| formula | space group | case | theory | remark | formation energy [eV] |
|---|---|---|---|---|---|
| hexagonal CrIr2 | P-62m | neutral Ir on the Cr site (site 2 of 2), supercell of 27 atoms, under chromium-rich conditions | optPBE-vdW | doubtful: it includes the strain energy of another functional's geometry | 1.1 |
| monoclinic Mg2Zn3S4Se | Cm | neutral Zn vacancy (next to 4 S), 30-site supercell, all Δμ = 0 relative to the elemental phases | SCAN | doubtful: it includes the strain energy of another functional's geometry | 4.7 |
| tetragonal ScRhCoSi2 | I-4m2 | neutral Si on the Co site, 25-site supercell, all Δμ = 0 relative to the elemental phases | WC | doubtful: it includes the strain energy of another functional's geometry | 1.2 |
| tetragonal Sc5CuZn4 | P4/mmm | neutral Sc vacancy (site 1 of 3), 40-site supercell, all Δμ = 0 relative to the elemental phases | r²SCAN | - | 2.2 |
| Ag7In6 | R-3m | neutral In vacancy (8-fold site), 26-atom cell, Ag-rich | PET-MAD-S 1.6 (machine-learned potential) | - | 0.6 |
| monoclinic Fr2Tl3I5 | C2/m | neutral Tl vacancy (5-fold site), 30-site supercell, all Δμ = 0 relative to the elemental phases | TM | doubtful: it includes the strain energy of another functional's geometry | 1.7 |
| trigonal NbMoCoAl9 | P312 | neutral Al vacancy (site 3 of 4), 36-site supercell, all Δμ = 0 relative to the elemental phases | MS0 | doubtful: it includes the strain energy of another functional's geometry | 1.3 |
| monoclinic Ge4Si11C | Cm | neutral Si vacancy (site 5 of 11), 32-site supercell, all Δμ = 0 relative to the elemental phases | PBEsol | - | 2.5 |
| rhombohedral Y4Ag3Ga | R-3m | neutral Ag vacancy (site 1 of 2), 32-site supercell, all Δμ = 0 relative to the elemental phases | HSE06 | doubtful: it includes the strain energy of another functional's geometry | 1.5 |
| Pd3Se4 | R-3m | neutral Se vacancy (site 2 of 2), 28-atom cell, Pd-rich | HSE06 | doubtful: it includes the strain energy of another functional's geometry | 0.0 |
| tetragonal V4CrCo | P4/mmm | neutral Co on the Cr site, 24-site supercell, all Δμ = 0 relative to the elemental phases | PBEsol | - | -0.1 |
| tetragonal Zr2Cu2GeSiP2 | P-4m2 | neutral P on the Ge site, 32-site supercell, all Δμ = 0 relative to the elemental phases | PET-OMAD-S (machine-learned potential) | - | -0.6 |
| monoclinic YScN2 | C2/m | neutral interstitial Y, 32-site supercell, all Δμ = 0 relative to the elemental phases | LDA | doubtful: it includes the strain energy of another functional's geometry | 5.7 |
| trigonal Sr3Cu2Fe2As4 | P-3m1 | neutral As on the Fe site, 33-site supercell, all Δμ = 0 relative to the elemental phases | HSE06 | doubtful: it includes the strain energy of another functional's geometry | 1.4 |
| tetragonal Ca2ZrPd9 | P4/mmm | neutral interstitial Zr, 24-site supercell, all Δμ = 0 relative to the elemental phases | LDA | doubtful: it includes the strain energy of another functional's geometry | 0.1 |
| trigonal KLiPdCl6 | P312 | neutral interstitial Cl, 27-site supercell, all Δμ = 0 relative to the elemental phases | mBEEF | doubtful: it includes the strain energy of another functional's geometry | 1.1 |
| orthorhombic LaAuS2 | Pmma | neutral Au vacancy, 32-site supercell, all Δμ = 0 relative to the elemental phases | HSE06 | doubtful: it includes the strain energy of another functional's geometry | 1.6 |
| tetragonal CaPdRhGe2 | I-4m2 | neutral Rh on the Ge site, 25-site supercell, all Δμ = 0 relative to the elemental phases | r2SCAN+SOC | doubtful: it includes the strain energy of another functional's geometry | 1.1 |
| cubic Ti4Cu3O12 | Im-3 | neutral Cu vacancy, 38-site supercell, all Δμ = 0 relative to the elemental phases | MACE-MPA-0 (machine-learned potential) | - | 2.9 |
| rocksalt InAs | Fm-3m | neutral In vacancy, supercell of 32 atoms, under arsenic-rich conditions | r2SCAN+SOC | doubtful | 1.4 |
| rhombohedral Y4RuIr2 | R-3m | neutral Y vacancy (7-fold site), 28-site supercell, all Δμ = 0 relative to the elemental phases | r²SCAN | - | 4.2 |
| orthorhombic CsPO3 | Pnma | neutral Cs vacancy, 40-site supercell, all Δμ = 0 relative to the elemental phases | PBEsol | doubtful: the cell isn't fully relaxed | 5.4 |
| tetragonal MgNi9Sb2 | P4/mmm | neutral Ni on the Mg site, 48-site supercell, all Δμ = 0 relative to the elemental phases | PBEsol | - | 0.9 |
| tetragonal Nb2Pt9Au | P4/mmm | neutral Au on the Nb site, 24-site supercell, all Δμ = 0 relative to the elemental phases | HSE06 | doubtful: it includes the strain energy of another functional's geometry | 3.8 |